Calculated properties

Formula & Space group & System & Method & Remark & Result \\
\hline
alpha-NiMoO4 & C2/m & Ir substituting for Mo (site 2 of 2), 1 in 4 & DFT-r2SCAN & - & largest local magnetic moment (spin contribution) 1.706 μB \\
AgMnInTe3 & P1 & neutral Ag-on-Mn antisite, 36-atom cell, from the pure elements & r2SCAN+rVV10 & doubtful: it includes the strain energy of another functional's geometry & energy of formation 1.30 eV \\
Pt5Pd2Zn & Pbam & Mn substituting for Pt (site 3 of 3), 10% Mn & DFT-PBEsol & - & density of states within about 0.4 eV of the Fermi energy 0.959 states/eV per atom; spin polarisation near the Fermi level 5.86 %; total spin magnetic moment of the cell 4.468 μB; largest local magnetic moment (spin contribution) 3.710 μB \\
tetragonal Mg₃Cd₂ZnTe₆ & P4̄m2 & Bi_Te center (site 2 of 3), 1 in 24 & r2SCAN+rVV10 & - & calculated E_gap (HOMO-LUMO) 0.000 eV \\
NaBaHgBi & F-43m & neutral Na vacancy, 32-atom cell, from the pure elements & r2SCAN+SOC & doubtful: it includes the strain energy of another functional's geometry & energy of formation 1.55 eV \\
SbSeCl & - & I substituting for Se in a sheet, 1 in 10 & mBEEF & - & WF 4.86 eV \\
hexagonal Mn₅Si₃ & P6₃/mcm & Co_Mn center (15-fold site), 1 in 20 & DFT-r2SCAN & - & density of states within about 0.4 eV of the Fermi energy 0.583 states/eV per atom; spin polarisation near the Fermi level 2.46 %; largest local magnetic moment (spin contribution) 2.996 μB \\
orthorhombic MnFe₃Co₂(0 1 0) surface & Cmmm & 11.9 Å film & DFT-PBEsol & - & nearest-neighbor distance averaged over all atoms 2.394 Å; geometric slab thickness excluding atomic radii 9.909 Å; minimum nearest-neighbour distance 2.345 Å \\
orthorhombic RbSrCl₃(1 0 0) surface & Pnma & 7.9 Å film & r2SCAN+SOC & doubtful: it includes the strain energy of another functional's geometry & surface formation energy 0.29 J m⁻² \\
cubic LiPd₂ & Fd3̄m & Au_Li center, 1 in 8 & AM05 & doubtful: it includes the strain energy of another functional's geometry & ΔE_sub 0.92 eV \\
orthorhombic ZrCuSi(0 0 1) surface & Pnma & 10.8 Å film & DFT-HSE06 & - & WF 3.27 eV \\
monoclinic Si₈C₂Sn₃Ge₃ & C2 & - & PET-OMAD-S (machine-learned potential) & - & transverse acoustic velocity v_T in polycrystalline form 3.198 km/s; θ_D from the mean sound velocity 393.0 K \\
monoclinic Ti₄TaAl₅ & P2/m & neutral Ta_Ti center (next to 8 Al and 4 Ti), 30-atom cell & DFT-r2SCAN & - & average outward displacement of the defect's nearest neighbors 0.001 Å; greatest distance moved by any host atom 0.017 Å \\
tetragonal Pb₃SnSe₄(1 0 0) surface & I4/mmm & 9.1 Å film & DFT-PBEsol & - & surface formation energy 0.25 J m⁻² \\
Co2Al3 & I4/mmm & Zn substituting for Co, 1 in 10 & PBEsol+DMFT & - & largest persistent d-electron local moment in the paramagnet 0.338 μB; max. d-shell μ_inst 1.352 μB \\
rhombohedral SrSnHf₂O₆ & R3 & neutral V_O center (next to 2 Hf), 30-atom cell, from the pure elements & DFT-PBEsol & - & energy of formation 6.09 eV \\
rhombohedral Ti₂Co₃Al₂(112̄0) surface & R3m & 6.9 Å film & DFT-PBEsol & doubtful: the cells may differ in a second way, such as a distortion that only some of them made, so their differences needn't come from the stated change & density of states within about 0.2 eV of the Fermi energy 0.989 states/eV per atom \\
hexagonal ZrRhSn & P6̄2c & Bi_Sn center, 1 in 12 & optB88-vdW & - & density of states within about 0.4 eV of the Fermi energy 0.426 states/eV per atom \\
trigonal Hf₂NbS₃Te₃ & P3m1 & neutral Hfᵢ center, 36-atom cell & r2SCAN+D3(BJ) & - & density of states within about 0.4 eV of the Fermi energy 0.309 states/eV per atom \\
cubic Na₂LiCoH₆(1 1 0) surface & Fm3̄m & 7.4 Å film & DFT (LDA) & - & ionization energy 4.32 eV \\
triclinic copper metavanadate (CuV₂O₆) & P1̄ & (1 1 0) face, 12.8 Å film & WC & doubtful: it includes the strain energy of another functional's geometry & surface formation energy 0.76 J m⁻² \\
Hf4NbC5 & C2/m & neutral C vacancy (site 1 of 3), 30-atom cell & DFT-HSE06 & - & density of states within about 0.4 eV of the Fermi energy 0.188 states/eV per atom \\
monoclinic Zr₂RhAu₆(0 1 0) surface & C2/m & 7.7 Å film & DFT-PBEsol & - & density of states within about 0.2 eV of the Fermi energy 0.637 states/eV per atom \\
Hf4Nb2TiC7 & Imm2 & neutral C vacancy (site 6 of 7), 28-atom cell, from the pure elements & DFT-r2SCAN & - & energy of formation 0.87 eV \\